Simulation summary

With hybrid DFT (HSE06), we obtain for NbIrPb [F-43m] a calculated direct band gap of 1.924 eV and a hole effective mass m$_h$* harmonically averaged over directions of 0.659 m₀.